DFT results

[HISS] S_O substitutional defect near the interface of amorphous HfO2 on 1L WS2, interface 1, depth 3.0 Å into a-HfO2, 3 hafnium neighbors (remark: one site in one model; one charge is only metastable; includes a wider rearrangement of the stack; the same calculation in HSE06 missed its lab check): ε(+1/0) − E_VBM (monolayer WS2) = -0.31 eV